DFT results

Formula  Space group  Case  Theory  Remark  Result
SrPbNb2O6  P4/mmm, tetragonal  -  r2SCAN meta-GGA  -  electronic density of states near the Fermi level (within about 0.2 eV) 0.310 states/eV per atom
Pd7Ga3  C2/m, monoclinic  -  GGA-PBE  -  electronic density of states near the Fermi level (within about 0.2 eV) 0.301 states/eV per atom
WN  P63/mmc  -  GGA-PBEsol  -  electronic density of states near the Fermi level (within about 0.2 eV) 0.391 states/eV per atom
cubic perovskite LaTiO3  -  -  WC  -  electronic density of states near the Fermi level (within about 0.2 eV) 0.394 states/eV per atom
RuPd2Co3Si3  Amm2, orthorhombic  +2.25% shear strain between [001] and [100]  DFT-LDA  -  electronic density of states near the Fermi level (within about 0.2 eV) 0.994 states/eV per atom; near-EF spin polarization -10.54 %; largest local magnetic moment (spin contribution) 0.273 Bohr magnetons
LaPd3B  Pm-3m, cubic  at 8 GPa  LAK  -  electronic density of states near the Fermi level (within about 0.2 eV) 0.818 states/eV per atom
WTi3Si4  Pmm2  at 2 GPa  GGA-PBEsol  -  electronic density of states near the Fermi level (within about 0.2 eV) 0.485 states/eV per atom
ordered Sn0.125Si0.875  P3m1, trigonal  +1.2% uniaxial strain along [0001]  GGA-PBEsol  -  electronic density of states near the Fermi level (within about 0.2 eV) 0.121 states/eV per atom; elastic strain energy 1.648 meV/atom; uniaxial stress (+ tensile, − compressive) 2.026 GPa
Cu2CdSnO4  I4mm, tetragonal  at 5 GPa  optB88-vdW  -  electronic density of states near the Fermi level (within about 0.2 eV) 0.387 states/eV per atom
Sr2FeTaO6  P4/mmm, tetragonal  -  GGA-PBEsol  -  electronic density of states near the Fermi level (within about 0.2 eV) 0.268 states/eV per atom; near-EF spin polarization -46.22 %; largest local magnetic moment (spin contribution) 3.031 Bohr magnetons
Ag3Cu2NiSn2  Amm2, orthorhombic  -2.25% biaxial strain in the (010) plane  optB88-vdW  -  electronic density of states near the Fermi level (within about 0.2 eV) 0.418 states/eV per atom; elastic strain energy 5.660 meV/atom; half-trace of the in-plane stress tensor (compression negative) -2.273 GPa
TaVN2  Pmm2, orthorhombic  -  revPBE  doubtful  electronic density of states near the Fermi level (within about 0.2 eV) 0.092 states/eV per atom